First-principles data

compound	symmetry	functional	ΔE_f [eV/atom]
rhombohedral Ni3Zn2Al2	No. 166	r²SCAN	-0.42
tetragonal NaInSnF6	No. 102	r²SCAN	-2.69
hexagonal AgAuZn	No. 187	r²SCAN	-0.12
C14H9Cu2N5S2	P21	r2SCAN+rVV10	0.03
Zr3N4	R-3m	r²SCAN	-1.75
In3TiBr6	P21/c	r2SCAN+U+rVV10	-0.99
orthorhombic Ti12AlSn3	No. 47	r²SCAN	-0.31
tetragonal BaPm2PdO5	No. 127	r²SCAN	-2.89
rhombohedral SrRh(BO3)2	No. 148	r²SCAN	-2.25
Ag5Al3	Pmm2	r²SCAN	-0.02
tetragonal HfNbNi14	No. 123	r²SCAN	-0.14
tetragonal CsK2PdF5	No. 127	r²SCAN	-2.52
YPd5Sb	P4/mmm	r²SCAN	-0.71
hexagonal Ta3AuC2	No. 194	r²SCAN	-0.54
orthorhombic SrCaMgSbP	No. 36	r2SCAN+rVV10	-1.19
tetragonal La5AuTe4	No. 87	r2SCAN+rVV10	-1.64